Calculated properties

| Crystal | Symmetry | System | Functional | Remark | Em along [010] (no ZPE) [eV] | Energy barrier for [010] diffusion with zero-point vibrational energy from r2SCAN [eV] |
|---|---|---|---|---|---|---|
| Ni₂Si | Pnma | Arᵢ diffusion, at rest Ar takes a site of Si and pushes that atom out | PBEsol on rescaled r2SCAN geometries | not checked against measurements; the whole cell distorts with the interstitial, so it may depend much on the cell's size; the small cell strains the interstitial, raising its energy; the small cell strains the saddle, raising its energy; one hop wasn't confirmed by a DFT saddle, so a barrier may be higher; a lower path may have been missed; reaching this path from the most stable site may cost more | 0.71 | 0.70 |
| MoN | Pnma | S migration by the interstitial mechanism, at rest S takes a site of N and pushes that atom out | PBEsol on rescaled r2SCAN geometries | not checked against measurements; the small cell strains the interstitial, raising its energy; the barrier along one axis is at rougher settings; a lower path may have been missed | 4.60 | 4.58 |
| IrSi | Pnma | Pᵢ diffusion, at rest P takes a site of Si and pushes that atom out | r2SCAN+rVV10 on rescaled r2SCAN geometries | not checked against measurements; the lowest interstitial has a host atom off its site, which may take a high barrier to reach; in the undisturbed crystal it would dissolve less, bind to vacancies more strongly and perhaps move faster; one hop wasn't confirmed by a DFT saddle, so a barrier may be higher | 1.34 | 1.32 |